Calculated properties

HSE06-D3(BJ)//r²SCAN+rVV10 gives the etch step (*O)3Si(OH) + HF(g) + H2O(g) → (*O)3SiF + H2O(g) + H2O(g) (HF replacing OH, with H2O as the proton's relay) on a-SiO₂, surface OH number density = 4.1 per nm² (reactant-state bonds at one Si centre: r(Si–O) = 1.59/1.61/1.64/1.65 Å, cell area = 1.45 nm²) (remark: r2SCAN+rVV10 missed its lab check on barriers; one patch of a glass that a learned potential made; one site of one small amorphous model; the surface is metastable, as it has a lower form) an Ea from the adsorbed state of 1.33 eV, an energy of the transition state relative to the isolated reactants of 0.03 eV and an Ea,reverse relative to an intermediate of 1.02 eV.

HSE06 on r²SCAN geometries predicts that an extra In atom in fluorosilicate glass (SiOF) with 7% F (charge +2, Fermi level at mid-gap, mean over cells' lowest sites) (remark: not checked against measurements; the glass is a bond-switching model) has a solution energy relative to an isolated In atom of 1.17 eV.

HISS + one-dimensional multiphonon theory with HSE06 coupling predicts that a Sn–S defect pair (Sn_{Si}–S_{Si}) in Si (M_tot = 1 μ_B at q = +1, M_tot = 0 μ_B at q = 0) (remark: from an extrapolated curve; other routes probably dominate; such values missed their lab check badly, and real capture can be far faster) has a direct nonradiative multiphonon electron capture cross section at room temperature, initial charge state +1 of 4.8e-16 cm².

RPBE at r²SCAN's lattice gives substitutional Be on the Al site (Be_{Al}) in AlAs (defect charge -1, local symmetry Td) an average Be–As bond length (4 bonds of the defect Be, 64-site supercell, single k-point) of 2.291 Å.